First-principles data

Crystal, Case, Theory, Remark, Result
free-standing (100) slab of cubic (Fm-3m) HfO2 with 5 cation layers, "adsorbate-free, no symmetry breaking allowed", LDA on r2SCAN+rVV10 geometries, not checked against measurements; keeps its phase only while its symmetry is held, surface energy σ (mean of both faces) 2.17 J/m^2; relative energy with the bulk monoclinic (P21/c) phase set to zero 853.9 meV per cation; magnitude of the vacuum-level step across the film 0.00 eV
"freestanding ZrO2 membrane with (001) faces and 6 cation layers, derived from the centrosymmetric Pbcn polymorph", "H2O adsorbed on both surfaces at 2 per 28 Å² each, indexed to lattice parameters 5.0, 5.6 and 5.2 Å", one-shot HSE06 on r2SCAN+rVV10 orbitals and geometries, the same calculation in r2SCAN+rVV10 missed its lab check; the Pbcn crystal isn't quite a minimum; it may have no barrier to the lower form; only metastable, "surface energy σ (mean of both faces, relative to the crystal and free H2O at 0 K) -0.13 J/m^2"
polar o-phase (Pca21) Hf0.5Zr0.5O2 (010) film with 6 layers of metal ions and vacuum on both sides, "polar c axis, layer-by-layer Hf/Zr ordering, no adsorbates", one-shot HSE06 on r2SCAN+rVV10 orbitals and geometries, not checked against measurements, "surface energy σ (mean of both faces) 1.83 J/m^2; relative energy with the bulk monoclinic (P21/c) phase set to zero 572.6 meV per cation; polymorph energy of the bulk from which the slab was cut, measured from the monoclinic (P21/c) bulk 66.1 meV per cation"